| crystal | space group | functional | result |
|---|---|---|---|
| Ti3MoC4 | #221 | r2SCAN meta-GGA | bulk elastic modulus 290 GPa |
| ZnSc8Hf6N15 | #12 | r2SCAN meta-GGA | reflectivity difference ΔR between polarisations at λ = 633 nm 3 points; CIELAB a* − b* 69 |
| LiMoO2 | #166 | r2SCAN+U | mass density 5.51 g/cm^3; E_compound − E_competing phases -33 meV per atom |
| zinc orthosilicate-III | - | HSE06 hybrid DFT | net magnetization 0.00 μ_B/atom |